DFT results

At the r2SCAN ΔSCF level, a Zn atom (neighbours O at 1.88, 1.98, 2.00 and 2.08 Å; nearest metal Ga at 2.87 Å) in low-density a-InGaZnO$_{4}$ (ρ = 4.75 g/cm³) (quenched structure 7, no defects) (remark: not checked against measurements; a learned potential made the glass) shows a Zn 2p core-level binding energy shift relative to the Zn average in the defect-free film of -0.28 eV.